1. GaSb (gallium(III) antimonide) [No. 225]: hybrid DFT (HSE06) calculated VBM–CBM gap 0.0 eV; vs observed: GaSb (sphalerite, F-43m): band gap = 0.7 eV
2. AlBaGeF [No. 129]: DFT (r2SCAN) (remark: without LO-TO splitting) top zone-centre optical mode 331 cm^-1
3. Co$_{3}$Si [No. 225]: optB88-vdW (remark: without LO-TO splitting) top zone-centre optical mode 305 cm^-1
4. Ga$_{3}$V$_{2}$Ti [No. 65], +1.2% uniaxial strain parallel to [010]: hybrid DFT (HSE06) mean atomic volume 14 A^3/atom
5. PdIrO$_{2}$ [No. 166]: PBEsol+DMFT (remark: doubtful: differences from other cells or methods may come from unequal k-meshes, smearings or other settings) largest long-lived d-shell local moment in the paramagnetic state 0.164 Bohr magnetons, largest instantaneous d-shell moment m$_{inst}$ 0.779 Bohr magnetons, quasiparticle mass renormalisation 1.124
6. Ba2SrCdS4 [Cmmm]: mTASK (remark: doubtful) hole effective mass m$_{h}$* harmonically averaged over directions 0.669 m₀
7. HgMgLiSb [No. 216]: r2SCAN+D3(BJ) (remark: doubtful: it includes the strain energy of another functional's geometry) E$_{form}$ -0.4 eV per atom
8. InZnMg [No. 189], constrained to the MgZnAl lattice: r2SCAN-L average DOS within approximately ±0.2 eV of the Fermi level 0.346 states/eV per atom